Calculated properties

crystal, space group, case, theory, remark, result
(100) Nb2CO2Se surface, "P21, monoclinic", 16.3 Å slab, HSE06@PBE, -, calculated minimum vertical band gap 1.611 eV
VMoSTe3, "P3m1, trigonal", "Br-for-Te substitution (site 2 of 3), 1 out of 12", SevenNet-0 (machine-learned potential), doubtful: it includes the strain energy of another functional's geometry, substitution energy -0.3 eV
Rb2O6IBr, "R3m, rhombohedral", -, DFT (r2SCAN), -, total (electronic + ionic) dielectric constant 7
Ti2HfCN2, "P-3m1, trigonal", -, DFT-PBEsol, without LO-TO splitting, highest Γ-point phonon frequency 626 cm-1